{"formula": "Hf2TiC3", "sg": "P-3m1", "case": "P(C) defect (site 3 of 4), 1 of 24 replaced", "xc": "MS-PBEl", "density of states within about 0.4 eV of the Fermi level [states/eV per atom]": 0.147}
{"formula": "Al3NP2", "sg": "P3m1", "case": "neutral P(Al) defect (site 1 of 6), 48-atom simulation cell", "xc": "LAK", "computed widest gap near the Fermi level [eV]": 0.477, "computed gap between filled and empty levels [eV]": 0.000}
{"formula": "Ca3AsP2", "sg": "P-62m", "case": "Si(As) defect, 1 of 6 replaced", "xc": "SCAN+rVV10", "remark": "doubtful: it includes the strain energy of another functional's geometry", "substitution energy [eV]": 2.09}
{"formula": "Pb8Sn2SeS5Te4", "sg": "Amm2", "xc": "r2SCAN meta-GGA", "mean distance from S to its 6 nearest neighbours [Å]": 3.073}
{"formula": "TiNbV", "sg": "P4/nmm", "xc": "r2SCAN meta-GGA", "lattice constant a [Å]": 3.200, "lattice constant c [Å]": 9.484, "density [g/cm³]": 6.556, "mean distance to the nearest neighbour [Å]": 2.694, "shortest distance between two atoms [Å]": 2.516}
{"formula": "Nb6Mo5Mn (001) surface", "sg": "Immm", "case": "thickness t = 20.2 Å", "xc": "HISS", "computed band gap [eV]": 0.00}
{"formula": "Ga5AlP4As2", "sg": "Pm", "xc": "r2SCAN meta-GGA", "lattice constant a [Å]": 6.766, "lattice constant b [Å]": 3.909, "lattice constant c [Å]": 9.569, "β of the conventional cell [°]": 90.02}
{"formula": "Sc3BiC", "sg": "R-3m", "xc": "r2SCAN meta-GGA", "remark": "doubtful: the k-mesh, or the interpolation on it, may be too coarse", "lattice constant a [Å]": 6.445, "lattice constant c [Å]": 7.902}
{"formula": "SrCo2Ga5", "sg": "Immm", "case": "(100) surface, 9.9 Å film", "xc": "r2SCAN meta-GGA", "mean distance to the nearest neighbour [Å]": 2.454, "distance between the film's outermost nuclei [Å]": 8.126, "shortest distance between two atoms [Å]": 2.262}
{"formula": "Sc5As4S", "sg": "I4/m", "xc": "OFR2", "density of states within about 0.2 eV of the Fermi level [states/eV per atom]": 0.213}
{"formula": "GdPdAl", "sg": "P-62m", "case": "(10-10) surface, 6.2 Å film", "xc": "HSE06 hybrid DFT", "spin polarisation near the Fermi level [%]": 3.12, "largest spin moment on one atom [μB]": 7.137}
{"formula": "YF3 (yttrium fluoride)", "sg": "P-3c1", "case": "(0001) surface plane, thickness t = 6.9 Å", "xc": "HSE06 hybrid DFT", "ionization potential [eV]": 10.32}